IGZO (InGaZnO4) (space group P2/m, monoclinic), Zn-on-Ga antisite defect paired with a H interstitial, Ga and Zn ordered in rows, charge +1, spin 1/2, about C1 symmetry, nucleus: Zn with 4 O at 1.93 to 1.99 Å, 2.48 Å from the atom with the most spin | PBEsol on HSE06 geometries (remark: the isotropic part lacks core polarization) | isotropic ⁶⁷Zn hyperfine coupling a: -12.8 MHz | axial ⁶⁷Zn hyperfine coupling b (A∥ = a + 2b): 4.19 MHz